DFT (r2SCAN) run on Be9Sc2N8 (No. 194) finished: compression modulus = 216 GPa
DFT (r2SCAN) run on Ni16Ag6As7 (Fm-3m) finished: compression modulus = 168 GPa